Calculations on tetragonal BaScPt₂Al (space group I-4m2) with r2SCAN meta-GGA yield an E_form of -1.02 eV/atom.
Calculations on TiP (space group P63/mmc) with r2SCAN meta-GGA yield an Im ε_inter at ħω = 0.5 eV of 41, an Im ε_inter at ħω = 0.75 eV of 41, an Im ε_inter at ħω = 1 eV of 33, an Im ε_inter at ħω = 1.25 eV of 31, an Im ε_inter at ħω = 1.5 eV of 33 and an Im ε_inter at ħω = 2 eV of 17.
With r2SCAN meta-GGA, we obtain for VCu5Zn4 (space group P4/mmm) a density of states at the Fermi energy of 0.28 per eV per atom.
Calculations on monoclinic Na₃CrH₇ (space group Cm) with r2SCAN meta-GGA yield an E_form of -0.20 eV/atom.
Calculations on Sr2PdRhN2 (space group Pmmm) with r2SCAN meta-GGA yield a density of states at the Fermi energy of 0.36 per eV per atom.
Calculations on ZrFe4Ir (space group F-43m) with r2SCAN meta-GGA yield a logarithmic volume derivative of the magnetic moment of 0.87 and a bulk modulus of 179 GPa.
With r2SCAN meta-GGA, we obtain for trigonal ZrNi₂P₂ (space group P-3m1) a logarithmic volume derivative of the magnetic moment of 4.62 and a bulk modulus of 169 GPa.
Calculations on triclinic C₁₆H₃₂CoN₂O₁₆P₄ (space group P-1) with r2SCAN+rVV10 yield a H–O nearest-neighbor distance of 0.97 angstrom, a N–H nearest-neighbor distance of 1.03 angstrom, a H–C nearest-neighbor distance of 1.08 angstrom, a distance between nearest carbon atoms of 1.39 angstrom, a P–O nearest-neighbor distance of 1.50 angstrom and a Co–O nearest-neighbor distance of 2.04 angstrom.
With r2SCAN meta-GGA, we obtain for Sc2RuAg3 (space group P4/mmm) a L* (CIELAB colour) of 78, a CIELAB a* of 2, a b* (CIELAB color) of 9 and a C*_ab of 9.
Calculations on U2N2S (space group P-3m1) with r2SCAN meta-GGA yield a resistivity–mean free path product along the worst axis of 633 ×10⁻¹⁶ Ω m².
With r2SCAN meta-GGA, we obtain for orthorhombic K₂BeS₂ (space group Ibam) a size of the Be NMR quadrupolar coupling C_Q of 0.082 MHz, a maximum beryllium nuclear quadrupole resonance (NQR) frequency of 0.044 MHz, a principal component of the electric field gradient at the sulfur site of -3.91 ×10²¹ V/m², a quadrupole asymmetry parameter for sulfur of 0.17, a size of the S NMR quadrupolar coupling C_Q of 6.55 MHz and a maximum sulfur nuclear quadrupole resonance (NQR) frequency of 3.29 MHz.
With r2SCAN meta-GGA, we obtain for cubic CoSnSb (space group F-43m) a ⟨q_Bader⟩(Co) of -0.36 e, a ⟨q_Bader⟩(Sn) of 0.41 e and a ⟨q_Bader⟩(Sb) of -0.05 e.